Simulation summary

GeSi4C5 (space group P3m1, trigonal) by DFT-PBEsol -> me* 0.34 m_0
AuI (space group P42/ncm) by vdW-DF-C09 -> me* 0.37 m_0
Sr2ZrSnO6 (space group P4/mbm, tetragonal) by DFT (LDA) -> me* 0.38 m_0
BaPbZr2O6 (space group Amm2, orthorhombic), at 6 gigapascals by DFT-PBE -> me* 0.61 m_0